Calculated properties

1. Ni4InGe3 (space group Im-3m): HSE06 bulk modulus K 144 GPa
2. LaCu2Ag3 (space group P6/mmm): PBEsol bulk modulus K 101 GPa
3. La2SiO5 (space group I41/amd): PET-MAD-S 1.6 (machine-learned potential) bulk modulus K 124 GPa
4. Ca2MoO5 (space group C2): PET-OMAD-S (machine-learned potential) bulk modulus K 79 GPa